According to PET-MAD-S 1.6 (machine-learned potential), In1 N1 Sc1 Zn1 [Cmcm] has a highest zone-centre vibration of the computed cell of 505.2 cm⁻¹.
According to PET-OMat-S (machine-learned potential), Ti3TaNb2Ge4 [Amm2] has an energy of formation of -0.57 eV/atom.